Simulation summary

When monoclinic Zr₄Co₂In₄Pb (P2/m) is calculated with r2SCAN, the mean atomic volume is 21 Å³/atom.
We ran r²SCAN+rVV10 on monoclinic Rb₂AsS₃ (C2/m) and found that its incompressibility is 17 GPa.
When orthorhombic Ti₃Mn (Immm) is calculated with r2SCAN, the density is 5.44 g/cm3, the E_hull (compound itself excluded from the hull) is 2 meV/atom, the E_coh per atom is 4.38 eV/atom and the density of states at the Fermi level is 0.66 per eV per atom.
We ran diffusion Monte Carlo on cohesion (with LDA's fixed nodes, against r²SCAN) on CsH2PO2 (Pnma) and found that its change in cohesive energy on going from DFT to diffusion QMC is -0.02 eV/atom.
We ran r2SCAN on the (1-20) surface of LaCoO3 (C2/c) and found that its surface energy σ is 1.2 J/m^2.
When the orthorhombic Ca₂AuSi₂(001) surface (Immm) is calculated with r2SCAN, the work function Φ is 2.3 eV.
We ran r2SCAN on trigonal ScTi₂N₃ (P-3m1) and found that its mean atomic volume is 10 Å³/atom.
We ran a constant relaxation time in r²SCAN with spin-orbit coupling on Fe3C-type Pd₃Si (temperature: 300, doping: 20) and found that its Seebeck coefficient at 300 K and an electron concentration of 10²⁰ cm⁻³ in the constant relaxation time approximation is -7 uV/K and its constant-relaxation-time thermoelectric power for 10²⁰ holes/cm³ at 300 K is -7 uV/K.